Task: estimate the HSE06 result for a neutral vacant nitrogen site in Mg2Zr4CN (P-3m1) (calculated in a cell of 32 atoms).
Answer: near-Fermi-level density of states (DOS, window half-width ≈ 0.4 eV) 0.464 states/eV per atom